First-principles data

Within DFT (PBEsol), La₂TbAg (I4/mmm) is found to have a magnetic moment of 1.52 μB/atom. Within BEEF-vdW, KPdAu₃C₆N₆ (P312) is found to have a volume of 20.3 Å³/atom.